DFT results

According to B2GP-PLYP-D3(BJ)//ωB97X-D3(BJ), the gas-phase ion-pair formation e⁻ + CH2CHO → CH2=C=O⁺ + H⁻ + e⁻ (parent molecule: vinoxy radical) (remark: not checked against measurements) has a 0 K thermochemical limit for the reaction of 10.41 eV.

At the r2SCAN+rVV10 level, Au_4 on clean α-Al2O3(0001) (unreacted with the surface) (remark: this method missed its lab check; the flat form isn't level) shows an energy of the heaped or upright form less the flat-lying form of 0.19 eV.

According to DFT (r2SCAN), a Zn atom (bonded to 4 O; to 5 O without the defect; 2.22 Å from the defect) at an O vacancy (charge 0; the missing O was bonded to 2 In and 2 Zn; nearest metals Zn at 1.6 Å, In at 2.0 Å, Zn at 2.2 Å, In at 2.6 Å and Zn at 2.7 Å) in amorphous In-Zn oxide (In:Zn = 1:3) (remark: not checked against measurements; a learned potential made the glass; it may ionize in a larger cell; with the core hole its sign may differ) has a Zn 1s XPS binding energy shift (initial-state approximation) referenced to the mean of all Zn sites in the defect-free film of 0.49 eV and a Zn 1s BE shift (initial state only, same atom, defective minus pristine) of 0.29 eV.

According to r2SCAN+rVV10, La-substituted wurtzite Al0.75Sc0.25N (8.33% cation-site substitution) ((0001) film at 0% biaxial strain, one quasi-random Al32Sc12La4N48 cell, single domain) has a piezoelectric tensor component e33 at fixed internal coordinates of -0.56 C/m², an internal-strain part of the piezoelectric stress constant e33 of 2.82 C/m² and an unrelaxed-ion elastic constant C33 of 362 GPa.

According to transition-state theory on rev-vdW-DF2//r2SCAN+rVV10, the reaction O-[C4H12NSi]* + CoCp2 → O-Co(C5H5)* + [C4H12NSi]C5H5 (CoCp2 = bis(cyclopentadienyl)cobalt) at a full inhibitor layer of bis(dimethylamino)dimethylsilane (bound by SiMe2(NMe2)2 + H* → SiC4H12N* + C2H7N; 0.7 per nm²) on model SiOCH: methylated a-SiO2, 2.8 Si-CH3 nm⁻², 1.4 OH nm⁻² (1.45 nm² cell, gas at 10 Pa) (remark: not checked against measurements; from a constrained structure, not a true saddle; one patch of a glass that a learned potential made; the slab may have a lower form; with estimated vibrations) has a log k (base 10, k in s⁻¹) for the surface reaction from the adsorbed state at 250 °C of -30.3.

At the transition-state theory on r2SCAN+rVV10 with rev-vdW-DF2's prefactor level, an isolated Al adatom on the clean, Ti-terminated TiN(111) surface (remark: this method missed its lab check on barriers; the program warned about an electronic state; the slab's magnetism may be an artefact) shows an adatom hop rate per path along the easy diffusion direction at 25 °C of 2e+10 s⁻¹, an adatom hop rate per path along the easy diffusion direction at 100 °C of 5.8e+10 s⁻¹ and an adatom hop rate per path along the easy diffusion direction at 250 °C of 2e+11 s⁻¹.

According to DFT-LDA, polar o-ZrO2 with 9.38% of the cations replaced by Ge (stress-free, one quasi-random Zr29Ge3O64 cell, single domain, axis 1 the long one and 3 along the polarization as counted from fluorite) (remark: not checked against measurements) has a piezoelectric stress coefficient e33 of -2.14 C/m², a piezoelectric stress coefficient e31 of -1.32 C/m², a piezoelectric stress coefficient e32 of -2.14 C/m², a piezoelectric stress coefficient e15 of -0.26 C/m² and a piezoelectric stress coefficient e24 of 1.41 C/m².

At the r2SCAN+rVV10//rev-vdW-DF2 level, the process Al(acac)I_ad → AlI_ad + acac_ad on RhAl(110) (mixed Al/Rh termination) (acac: acetylacetonate) (remark: the same calculation in rev-vdW-DF2 missed its lab check; a pose with a barely broken bond is lower) shows a transition-state energy relative to the adsorbed reactant of 1.93 eV.

According to r2SCAN+rVV10, tetragonal P42/nmc Hf0.5Zr0.5O2 co-doped with Ta on 6.25% of cation sites and N on 3.12% of anion sites (stress-free, one quasi-random Hf15Zr15Ta2O62N2 cell) (remark: the cell is held, and may deform if free) has an effective frequency of the polar lattice vibrations of 187 1/cm.

At the HSE06 ΔSCF level, an O atom (bonded to 2 Si at 1.62 to 1.72 Å with an angle of 144°; 3.4 Å from the defect's centre; 1.2 Å into the amorphous SiO2 from the Si/SiO2 interface at the channel's lower face) at a Si dangling bond (backed by three Si) (charge -1; 0.2 Å into the Si from the Si/SiO2 interface at the channel's lower face) in a stack of HfO2 on (001) Si with a nitrided SiO2 IL (remark: atoms' shifts narrowly missed their lab check; one small model of the interface) shows an O 1s core-level shift (CLS) referenced to the mean binding energy within the a-SiO2 on the channel's upper side in the absence of the defect of -0.73 eV.

According to HSE06 on r2SCAN+rVV10 geometries, P42/nmc-phase HfO2 whose cation sites are 9.38% Ca and whose O sites are 4.69% vacant, the vacancies compensating the dopant (stress-free, one quasi-random Hf29Ca3O61 cell) (remark: not checked against measurements; the tetragonal cell is distorted, and is tetragonal only on average; nearer to cubic than to tetragonal) has a computed bandgap energy (counting any defect levels) of 5.73 eV.

At the DFT (r2SCAN) level, the Σ9 (771)/(-5-57)[1-10] asymmetric tilt grain boundary in diamond-cubic C (remark: not checked against measurements; a lower structure may exist) shows a σGB (grain boundary energy) of 2.904 J/m^2 and an interfacial excess volume per unit area of 0.14 Å.

According to scalar-relativistic r2SCAN, a neutral He atom interacting with a neutral Cr atom in vacuum (lowest electronic state found, positive if the Cr end is positive) has an electric dipole moment at an internuclear distance of 2 Å of -1.64 D, an electric dipole moment at an internuclear distance of 2.2 Å of -1.27 D, an electric dipole moment at an internuclear distance of 2.4 Å of -0.96 D, an electric dipole moment at an internuclear distance of 2.6 Å of -0.70 D and an electric dipole moment at an internuclear distance of 2.8 Å of -0.51 D.

At the DFT (r2SCAN) level, LiNbO3 (R3c) (LiNbO3-type structure, in shear on (0001) along [2-1-10], other stresses relaxed) shows a length of the most stretched Nb–O bond at 0% shear strain of 2.135 Å, a length of the most stretched Nb–O bond at 1.4% shear strain of 2.165 Å, a length of the most stretched Nb–O bond at 3.5% shear strain of 2.211 Å, a length of the most stretched Nb–O bond at 7% shear strain of 2.295 Å, a length of the most stretched Nb–O bond at 10.5% shear strain of 2.394 Å and a length of the most stretched Nb–O bond at 12.2% shear strain of 2.449 Å.

At the HSE06 + one-dimensional multiphonon theory level, Sn on Ge's site next to interstitial H in diamond-cubic Ge (Fd-3m) (net spin 1 μB at charge 0 and 0 μB at charge -1) (remark: one charge is never the lowest (negative U); from an extrapolated curve; near or past the s-wave limit, so it only shows fast capture; such values missed their lab check badly, and real capture can be far faster) shows a hole-capture cross section of the -1 charge state at 300 K, direct multiphonon process of 4.6e-14 cm², a hole-capture cross section of the -1 charge state at 150 K, direct multiphonon process of 2.3e-14 cm², a hole-capture cross section of the -1 charge state at 450 K, direct multiphonon process of 5.3e-14 cm², a hole capture coefficient Cp at 300 K by direct multiphonon capture, initial charge state -1 of 8.7e-07 cm³/s and an activation energy of the hole capture cross section near 300 K for charge state -1 of 0.02 eV.

At the hybrid DFT (HSE06) level, a Ru interstitial defect in monoclinic HfO2 (P21/c) (charge +1, spin 1/2, about Ci symmetry, nucleus: Ru with 4 O at 2.06 to 2.07 Å and 2 Hf at 2.52 Å, part of the defect and with the most spin) shows a spin density integrated over the atom's Voronoi cell of 0.857 electrons, a PAW-sphere s spin population of the atom of 0.021 electrons, an integrated p spin density inside the atomic PAW sphere of 0.001 electrons and an integrated d spin density inside the atomic PAW sphere of 0.745 electrons.

At the DFT (r2SCAN) level, migration of N atoms along the symmetric Σ7 [-111] tilt grain boundary on the (321) plane in fcc Rh (remark: this method missed its lab check) shows an E_segr vs the solute in its ground-state site in bulk Rh (<0 = bound) of -0.94 eV.

According to HSE06-D3(BJ) on r2SCAN+rVV10 geometries, a MoS2 monolayer on a polar single-layer CuBiP2S6 substrate (2×2 on 1×1 cells, the polar layer strained to fit, as the polar layer's dipole switches from away from MoS2 to toward it) (remark: not checked against measurements) has a shift of the electrostatic potential in the vacuum above relative to that in the vacuum below of 0.560 V.

According to transition-state theory on CCSD(T)//PBE0-D3(BJ), the gas-phase reaction Si(OiPr)4 → Si(OH)(OiPr)3 + propene (remark: not checked against measurements) has a log10(k∞/s⁻¹) at 200 °C of -14.3, a log10(k∞/s⁻¹) at 300 °C of -9.2 and a log10(k∞/s⁻¹) at 400 °C of -5.7.

According to PBE0-D3(BJ)//ωB97X-D3(BJ), the gas-phase electron-impact dissociative ionization NbF5(AsH3) + e⁻ → AsH3⁺ + NbF5 + 2e⁻ (remark: not checked against measurements) has a 0 K thermochemical limit for the reaction of 10.06 eV.

At the r2SCAN+rVV10 level, a C atom (in C2H6N; bonded to 3 H and N; one of 2 alike) of the adsorbed product of the step Ta(NMe2)5 → Ta(NMe2)4* + NMe2* on bare amorphous InGaZnO4 (coverage 0.86 per nm²) (remark: one small patch, and a learned potential made the glass; the product may have lower forms) shows a smallest bond length d(C–H) of 1.09 Å, a longest C–H bond length of 1.10 Å, a C-N bond distance of 1.47 Å and a vertical position with respect to the top non-H surface atom prior to adsorption of 1.5 Å.

According to RPBE//rev-vdW-DF2, the surface reaction CH3C(CH3)N* + O* ⟶ CH3C(CH2)N* + OH* on the W(110) slab (remark: not checked against measurements) has an energy of reaction with all species adsorbed separately of 0.71 eV.

According to ωB97M-V//ωB97X-D3(BJ), gas-phase elimination of an atomic fluorine anion from WF2Cl2⁻ to leave WFCl2 (remark: not checked against measurements) has a ΔE_diss(0 K) of 4.31 eV.

According to r2SCAN + Landauer transport, O interstitial at the asymmetric Σ27 (1 -4 1)/(-11 -4 5) grain boundary in fcc Cu (35.4° misorientation) (site ranked 83 of 91 from the most stable by a learned potential, 1.23 solute atoms per nm²) (remark: this method missed its lab check on pure metals' clean boundaries) has a ΔRA relative to the clean boundary of 0.129 fΩ m², an ASR (area-specific resistance) of 0.296 fΩ m², an average electron reflection coefficient of 25.1 % and a Landauer–Büttiker conductance per unit area of 0.8472 ×10¹⁵ S/m².

According to DFT (r2SCAN), an interstitial O2 molecule in amorphous In-Ga-Zn oxide (In:Ga:Zn = 1:3:6) (at a site beside a void where it rests at charge 0 as a triplet O2 molecule, with O bonded to no metal, and O bonded to no metal) (remark: a learned potential made the glass; not checked against measurements, and a related check on crystals missed; one site in one model) has a defect correlation energy U_eff of -0.34 eV.

According to RPBE//rev-vdW-DF2, the reaction AlBr2Cl* → AlBr2* + Cl* on Al/Sc-terminated Al3Sc(111) has a transition-state energy relative to the adsorbed reactant of 0.23 eV and an apparent activation energy relative to the gas-phase reactant of -0.80 eV.

According to r2SCAN+rVV10//rev-vdW-DF2, the reaction Ir(Me-amd)* → Ir(CH3NC(CH3)NCH2)* + H* on Ir(111) (Me-amd: N,N'-dimethylacetamidinate) (remark: the same calculation in rev-vdW-DF2 missed its lab check) has a transition-state energy relative to the adsorbed reactant of 0.73 eV.

According to DD-RSH-CAM, substitutional Ga on the Ta site in anosovite-type N5Ta3 (on the 8f site with 6 N neighbours at a mean 2.09 Å) (remark: this charge state isn't settled) has a nearest-neighbour Ga–N distance, charge state +2 of 1.95 Å, a Ga off-site displacement, q = +2 of 0.27 Å, a nearest-neighbour Ga–N distance, charge state +1 of 1.94 Å, a Ga off-site displacement, q = +1 of 0.27 Å, a nearest-neighbour Ga–N distance, charge state -2 of 1.92 Å and a Ga off-site displacement, q = -2 of 0.10 Å.

At the DFT (PBEsol) level, the band of the wag of BH2 bonded to Ge and Si (mixed with the bend of SiH bonded to B and two Si; the higher in wavenumber of 2 such; one mode per cell) at the reacting site after the step BH3(g) → BH2* + H* (at the two atoms of one dimer (bare Si and bare Ge)) on Si(001)-2×1 with adsorbed H on all spectator sites (2.4 nm² cell) (remark: the product may have lower forms) shows a wave number (harmonic) of 727 1/cm.

According to DFT (r2SCAN), a Si dangling bond (backed by two N and one O) with added Cl near the interface of Si4O5N2 on Si(001) (1.9 Å into the amorphous Si4O5N2 from interface 1) (remark: one site in one model; the site was built around H, so may be tight; a lower structure may be missing; not checked against measurements) has an energy required to remove the Cl atom to a free neutral atom at fixed defect charge 0 of 4.46 eV, a chlorine binding energy referenced to the free atom for a Fermi level at the silicon valence band edge (positive when bound) of 3.77 eV, a binding energy Eb with respect to a free Cl atom (EF at Si mid-gap, Eb > 0 if bound) of 4.15 eV and an energy gained on binding a free chlorine atom when the Fermi level lies at the conduction band minimum of silicon of 4.46 eV.

According to r2SCAN + T-matrix and Boltzmann transport, substitutional As on the In site in zinc-blende InP (neutral, 1e20 defects/cm³) (remark: this method missed its lab check) has a mean phonon-defect scattering rate τ⁻¹ at 0.5 THz from the mass perturbation VM alone of 0.0062 ns⁻¹, a mean phonon-defect scattering rate τ⁻¹ at 1 THz from the mass perturbation VM alone of 0.13 ns⁻¹, a mean phonon-defect scattering rate τ⁻¹ at 1.5 THz from the mass perturbation VM alone of 1.1 ns⁻¹, a mean phonon-defect scattering rate τ⁻¹ at 2 THz from the mass perturbation VM alone of 8.3 ns⁻¹ and a mean phonon-defect scattering rate τ⁻¹ at 3 THz from the mass perturbation VM alone of 36 ns⁻¹.

At the ωB97M-V//ωB97X-D3(BJ) level, the gas-phase dissociative electron attachment e⁻ + SnOBr2 → SnOBr + Br⁻ (remark: not checked against measurements) shows a 0 K thermochemical limit for the reaction of -1.06 eV.